DFT results

[r²SCAN] amorphous phase of In-Ga-Zn-O with 2:1:1 cation stoichiometry, O atom (bonded to 1 In, 1 Ga and 2 Zn; 3.88 Å from the defect) at interstitial H (charge +1; as a hydroxyl; nearest metals Zn at 2.2 Å, Ga at 2.4 Å, Zn at 2.4 Å, In at 2.6 Å and In at 2.8 Å) (remark: not checked against measurements; a learned potential made the glass; without the cell's charged background, about 0.2 eV higher per unit of positive charge; with the core hole its sign may differ): initial-state ΔBE(O 1s) vs. the O mean in the defect-free film = 0.39 eV, O 1s BE shift (initial state only, same atom, defective minus pristine) = 0.05 eV
[ωB97M-V//ωB97X-D3(BJ)] gas-phase dissociation RhH(CO)4⁻ (rearranged) → Rh(CO)4 + H⁻ (remark: not checked against measurements): dissociation energy (T = 0 K) = 2.48 eV
[r²SCAN+rVV10 with PBEsol's Born charges and ε∞] rutile-type TiO₂, (111) film at -3% biaxial strain, space group Cm, the ideal rutile cell's axes a ≤ b, single domain at 0 K and fixed strain (remark: this method missed its lab check; functionals disagree over twofold along one direction; functionals disagree on how polar it is; the cell is polar, so this may be a frozen ferroelectric's response; undoped rutile TiO2 comes out much too soft): min. principal dielectric constant (static) = 84.4, intermediate principal static dielectric constant = 140, maximum static dielectric eigenvalue ε_max = 570
[r²SCAN+rVV10] bare tungsten(110), reaction Ru(tmm)(CO)3 → C7H5O3Ru* + H* (by C-H scission; Ru(tmm)(CO)3 = tricarbonyl(trimethylenemethane)ruthenium) at a full inhibitor layer of butanal (bound by butanal → C4H7O* + ½ H2; 4.0 per nm²), less one molecule per cell,, 1.48 nm² of surface per supercell (remark: not checked against measurements; no path to this product was searched; the inhibitors move aside, over an unknown barrier): ΔE, separated reactants → adsorbed products = -2.63 eV
[RPBE on r²SCAN geometries] Zr substituting for Ta in amorphous Ta₂N, average over sites (remark: not checked against measurements; a learned potential made the glass; sites were chosen for an easy hop of the host's atom): binding energy of the solute–V_Ta pair at neighbouring sites (positive = bound) = 0.49 eV, hopping barrier to a neighbouring vacant Ta site = 0.62 eV, Q − Q_self for the vacancy hop, with Ta as the self-diffusing atom (barrier difference less binding) = -0.65 eV
[r²SCAN+rVV10] (NH₂ + H)/AlN(101̄0) at full coverage (one NH₂ atop each surface Al, one H atop each surface N), band of the antisymmetric C-H stretch of CH3 bonded to N (the higher in wavenumber of 2 such; 3 modes per cell) at the reacting site after the step N-H* + Hf(NMe2)4 → N-Hf(NMe2)3* + HNMe2, computational cell 0.9 nm² in area (remark: noisy force constants; the product may have lower forms): intensity-weighted average harmonic wavenumber = 3030 cm-1, ν_anh (Morse estimate) = 2899 cm-1, ω_harm (D in place of H) = 2241 cm-1
[rev-vdW-DF2] cyclo[CH₂CH₂CH₂CH₂CH](ads) → cyclo[CH₂CH₂CH₂CHCH](ads) + H(ads) over Al-terminated RuAl (100) (remark: this method missed its lab check): activation energy (Ea) relative to the adsorbed reactant state = 1.05 eV
[ωB97X-D3(BJ)] gaseous Al(CF3)2, name: bis(trifluoromethyl)aluminium: distance from the aluminum centre to a ligand carbon atom = 2.048 angstrom, ∠C–Al–C = 110 deg
[r²SCAN+rVV10] layered hexagonal phase of AlN with a boron cation fraction of 16.7%, constrained to stay flat, fully relaxed, single Al₄₀B₈N₄₈ SQS: crystal volume per cation-sublattice site = 19.01 Å3, c/a ratio = 1.444
[RPBE] Al (Fm-3m), jump of one solute Ti atom into a neighboring Al vacancy, 2.83 Å jump with fractional vector 0, 0.5, 0.5 (remark: not checked against measurements): migration energy Em = 1.16 eV
[PBEsol] cubic BAs (F-43m), interstitial H, charge -1 (remark: from a small supercell, whose images affect the defect strongly): on-site IFC of H (softest axis) = 4.6 eV/Å², middle eigenvalue of the on-site force-constant matrix of H = 4.6 eV/Å², on-site force constant of H along the stiffest direction = 17.3 eV/Å²
[HSE06] β-Ga2O3 (C2/m), interstitial C, charge +3, spin 1/2, about Cs symmetry, nucleus: C with 3 O at 1.35 to 1.37 Å, part of the defect and with the most spin (remark: this charge is never the stable one): A(¹³C) principal value (smallest in magnitude) = 270 MHz, intermediate-magnitude principal value of the ¹³C hyperfine tensor = 271 MHz, principal ¹³C hyperfine coupling constant of largest magnitude = 464 MHz, core-polarization contribution to the ¹³C isotropic hyperfine coupling constant = -67.6 MHz
[PBEsol on HSE06 geometries] 4H-SiC (P6₃mc), C interstitial adjacent to O at an interstitial site (Cᵢ–Oᵢ), 4H polytype, charge -1, spin 1/2, about Cs symmetry, nucleus: Si with 4 C at 1.76 to 1.89 Å, 1.76 Å from the atom with the most spin (remark: the isotropic part lacks core polarization): ²⁹Si isotropic hf coupling (Axx + Ayy + Azz)/3 = 20.8 MHz, ²⁹Si dipolar hyperfine coupling T (A∥ = a_iso + 2T) = 0.47 MHz
[DD-r²SCAN] cubic InP (F4̄3m), Ga substituting for P (GaP), μ_tot(q = +2) = 2 μB, μ_tot(q = +1) = 3 μB (remark: one charge is never the lowest (negative U); the same atoms are lower as another defect; the spin is unsure; such values missed their lab check): classical (Franck-Condon) emission energy for radiative electron capture at charge +2 = 0.88 eV, optical ionization energy (vertical) for hole detrapping from charge +2 = 0.60 eV
[r²SCAN] MoSi₂ (molybdenum silicide) (I4/mmm), C11b phase, under uniaxial compressive stress along [100]: lateral strain in the [010] direction at 0.8% axial compression = 0.2 %, lateral strain in the [010] direction at 2% axial compression = 0.5 %, lateral strain in the [010] direction at 4% axial compression = 1.1 %, lateral strain in the [010] direction at 6% axial compression = 1.6 %, lateral strain in the [010] direction at 8% axial compression = 2.2 %, lateral strain in the [010] direction at 10% axial compression = 3.0 %
[LAK ΔSCF on r²SCAN geometries] amorphous Ga-Zn mixed oxide with a molar Ga-to-Zn ratio of 1:2, hydroxyl's O at interstitial H (charge -1; with two electrons trapped on metals) (remark: a learned potential made the glass; some sites may ionize in a larger cell; some sites include a lasting rearrangement of the glass; most sites are probably less stable than at charge +1): O 1s XPS BE shift variability between sites (1 SD, n = 8) = 0.62 eV